Simulation summary

- ZrTi2Se3H3I3 in Cm: r²SCAN+rVV10 (remark: doubtful) mean electron effective mass 1.00 electron masses
- RbMgSbI6 in P312: DFT-r2SCAN (remark: doubtful: two programs disagree under PBEsol) mean electron effective mass 1.34 electron masses
- YPSe4 in P-1, no. 2: TASK mean electron effective mass 0.87 electron masses
- PbSi4C5 in P3m1: GFN1-xTB (tight binding) mean electron effective mass 0.85 electron masses
- ordered Cd0.75Zn0.25S0.25Te0.75 in R3m, no. 160: DFT (LDA) (remark: doubtful: the gap is so narrow that the bands may be inverted) mean electron effective mass 0.05 electron masses
- CsRbAuSb in P2_1/m, no. 11: SCAN+rVV10 (remark: doubtful) mean electron effective mass 0.62 electron masses
- SrZnW2O8 in I-4, no. 82: DFT (LDA) mean electron effective mass 0.85 electron masses
- ordered Ba0.5Ca0.5Ge2O5 in P1, no. 1: vdW-DF3-opt2 mean electron effective mass 0.33 electron masses